First-principles data

Experiment gives AlP (F-43m) a zone-centre TO phonon of 54.6 meV (300 K). We ran MS2 on B3 aluminum monophosphide and found that its TO phonon frequency at Γ is 452 1/cm.
We ran r2SCAN+rVV10 on SrM (SrFe12O19) (P6_3/mmc, hexagonal) (remark: the highest polar mode's) and found that its TO phonon frequency at Γ is 672 1/cm.
We ran PBE+U on beta-MnS (F-43m) and found that its TO phonon frequency at Γ is 268 1/cm.
Measurements on CsI (Pm-3m) find a zone-centre TO phonon of 62 cm⁻¹ (infrared reflectivity oscillator fit). When B2 caesium iodide is calculated with BEEF-vdW, the TO phonon frequency at Γ is 48.2 1/cm.
As measured, CoO (Fm-3m) has a zone-centre TO phonon of 347 cm⁻¹ (rock-salt, neutron scattering). When rock-salt CoO (Fm-3m) is calculated with B3LYP, the TO phonon frequency at Γ is 315 1/cm.
Experiment gives KF (Fm-3m) a zone-centre TO phonon of 190 cm⁻¹ (cubic). We ran vdW-DF2 on KF (Fm-3m) and found that its TO phonon frequency at Γ is 194 1/cm.
Measurements on CdO (Fm-3m) find a zone-centre TO phonon of 270 cm⁻¹ (cubic). When rock-salt cadmium monoxide is calculated with revTPSS, the TO phonon frequency at Γ is 268 1/cm.
We ran HSE06+D3 on t-sodium tetrathioantimonate (remark: the highest polar mode's) and found that its TO phonon frequency at Γ is 412 1/cm.
When Cr2O3 (R-3c) is calculated with B3LYP (remark: the highest polar mode's), the TO phonon frequency at Γ is 594 1/cm.
When Sn (Fd-3m) is measured, the zone-centre TO phonon is 6 THz (α (diamond type)) and the zone-centre LO phonon is 6 THz (α, 90 K, inelastic neutron scattering). We ran r2SCAN+D3 on diamond cubic elemental tin and found that its TO phonon frequency at Γ is 192 1/cm and its long-wavelength LO phonon frequency ωLO is 192 1/cm.
We ran B3LYP on alpha-Li2IrO3 (C2/m) (remark: the highest polar mode's) and found that its TO phonon frequency at Γ is 679 1/cm.
When rutile manganous fluoride is calculated with HSEsol (remark: the highest polar mode's), the TO phonon frequency at Γ is 363 1/cm.